Si: silicon with 2 C, 1 Ge and 1 H added, and 1 Si removed, in charge state −1, structure 6353e1 by PBEsol -> energy relative to the starting structure 0.44 eV